Computed values

Q: What does r2SCAN+rVV10 with HSE06 band edges give for F on Se's site in Sr4SeS3 [C2/m] (in the growth that favours it most) (remark: further charges may be stable)?
A: The defect formation energy at the valence band maximum (q = +1) is -1.94 eV and the defect formation energy at the valence band maximum (q = -1) is 4.81 eV.

Q: What does r2SCAN with HSE06 band edges give for a N interstitial (N_i) in Be2N2Sr [I4/mcm] (in the growth that favours it most)?
A: The defect formation energy at the valence band maximum (q = +1) is 2.45 eV, the defect formation energy at the valence band maximum (q = 0) is 3.28 eV, the defect formation energy at the valence band maximum (q = -1) is 4.82 eV, the defect formation energy at the valence band maximum (q = -2) is 8.22 eV and the defect formation energy at the valence band maximum (q = -3) is 11.23 eV.

Task: estimate the r2SCAN with HSE06 band edges result for Al on Si's site in chalcopyrite MgSiAs2 [I-42d] (in the growth that favours it most) (remark: further charges may be stable).
Answer: defect formation energy at the valence band maximum (q = 0) 1.13 eV and defect formation energy at the valence band maximum (q = -1) 1.26 eV

Q: What does r2SCAN with HSE06 band edges give for a substitutional N impurity at the S site (N_S) in chalcopyrite silver thiogallate [I-42d] (in the growth that favours it most)?
A: The defect formation energy at the valence band maximum (q = +2) is 3.47 eV, the defect formation energy at the valence band maximum (q = +1) is 3.62 eV, the defect formation energy at the valence band maximum (q = 0) is 2.81 eV and the defect formation energy at the valence band maximum (q = -1) is 3.52 eV.